Simulation summary

GaZn2Sr8 (C2/m, #12) was studied in r2SCAN, where its mean atomic volume equals 39.8 Å³ per atom.

Within r2SCAN+U, Cu2NiF8 (P21/c) is found to have a mean atomic volume of 11.7 Å³ per atom.

Within r2SCAN, Al2Co4La3 (C2/m, #12) is found to have a mean atomic volume of 20.5 Å³ per atom.

HoLiGe (P-62m, #189) was studied in r2SCAN, where its mean atomic volume equals 20.0 Å³ per atom.